DFT results

Zn₂MnBa in P4/mmm, antiferromagnetic order between adjacent (100) planes by PBE -> density of states within about 0.4 eV of the Fermi energy 0.753 states/eV per atom, maximum atom-resolved spin moment 3.581 μ_B, ΔE vs. FM start 35.25 meV per Mn atom
SnMnSe₃ in R3, uniaxial [0001] strain of +1% by r²SCAN -> density of states within about 0.2 eV of the Fermi energy 0.421 states/eV per atom, spin polarisation of the electronic states near the Fermi level 38.81 %, maximum atom-resolved spin moment 4.266 μ_B
Mg2SnSiN4 in I-4 by TPSS -> computed band gap Eg 2.14 eV
ordered Mg₀.₇₅Zn₀.₂₅O in C2/m, -1.2% biaxial strain parallel to (001) by PBEsol (remark: doubtful) -> directionally averaged hole effective mass (harmonic mean) 1.206 m_0
Nb₂Cr₂C₃Si in P3m1, +1% biaxial strain parallel to (0001) by PET-OMat-S (machine-learned potential) -> elastic strain energy 2.207 meV atom⁻¹, mean in-plane stress (negative in compression) 3.105 GPa
SnWS₃Se in P3m1 by PBE+D3(BJ) -> heat of formation -0.43 eV per atom
SrCaNF in R3m, -0.5% biaxial strain parallel to (0001) by PBEsol -> volume per atom 16.7 Å^3/atom
Bi₃AsSeSTe₄, two-dimensional structure, cell parameters taken from Bi₃SbSeSTe₄ by LDA (remark: doubtful) -> E_vac − E_CBM 4.84 eV
PtBaSi₃ in I4mm, uniaxial [001] strain of -1% by PBEsol -> density of states within about 0.2 eV of the Fermi energy 0.339 states/eV per atom, elastic strain energy 0.970 meV atom⁻¹, uniaxial stress σ (positive in tension) -1.389 GPa
ordered Mg₀.₂₅Cd₀.₇₅Se₀.₅Te₀.₅ in P3m1 by SevenNet-0 (machine-learned potential) -> volume per atom 32.3 Å^3/atom
In3AlSb2As2 in C2 by r²SCAN -> a-axis lattice constant 13.84 Å, unit-cell parameter b 6.236 Å, lattice constant c 6.228 Å, density 5.271 g/cm³, average distance from each atom to its closest neighbor 2.596 Å, ∠(a, c) of the conventional cell 116.3 degrees
Al₄NPSb₂ in R3m, cell parameters taken from Ga₄NPSb₂ by PBE -> density of states within about 0.2 eV of the Fermi energy 0.157 states/eV per atom